Calculated properties

Compound  Space group  experiment  Method  Result
Ag2HgSnTe2Se2  P1  -  HSE06+D3  V/N 29.4 A^3/atom
Zr8NbV15O56  R3  -  r2SCAN  net spin moment 0.00 Bohr magnetons per atom
CoMo3Sb4O4F36  P1  -  r2SCAN+U+rVV10  calculated density 3.92 g/cc; E_hull (compound itself excluded from the hull) 101 meV per atom
NbRh(1 1 1)  P2/m  -  r2SCAN  WF 4.49 eV
Sr5Mo2N7  P-1  -  a fit to the RPA's screening (on r2SCAN's bands)  screening wave vector 1.33 Å⁻¹
MgMn2O4  I41/amd  MgMn2O4 (phase not stated): saturation moment per atom = 0.029 μB (4.2 K, approximate)  r2SCAN  net spin moment 0.00 Bohr magnetons per atom
CuSi(1 1 0)  Immm  -  r2SCAN  WF 4.79 eV
PaCr2B6  Immm  -  r2SCAN  theoretical energy band gap 0.00 eV